We ran HSE03 on Cu2AgC3N3S3 (Cm, #8) and found that its atomic volume is 19.6 Å^3/atom. We ran PET-OMat-S (machine-learned potential) on intermetallic CaMgIn (P4/nmm, #129) (pressurized to 2 GPa) and found that its atomic volume is 26.8 Å^3/atom. When magnesium mercury tungsten nitride (MgHg2WN4) (I-42m, #121) is calculated with DFT (r2SCAN), the atomic volume is 15.0 Å^3/atom. We ran DFT (PBEsol) on ordered RaSr0.5Ca0.5Br4 (C2/m, #12) (uniaxial [010] strain of +3%) and found that its atomic volume is 35.1 Å^3/atom. We ran DFT (PBEsol) on cadmium tin antimonide (CdSnSb2) (I-42d, #122) ((100)-plane biaxial strain: +2.4%) and found that its atomic volume is 34.9 Å^3/atom. When Cu2HgSiSeTe3 (Cm, #8) is calculated with DFT (r2SCAN), the atomic volume is 26.6 Å^3/atom. When intermetallic Sr2PtPd (Fm-3m, #225) is calculated with DFT (r2SCAN), the atomic volume is 24.9 Å^3/atom. We ran PET-MAD-S 1.6 (machine-learned potential) on GeSi5 (Imm2, #44) and found that its atomic volume is 20.6 Å^3/atom.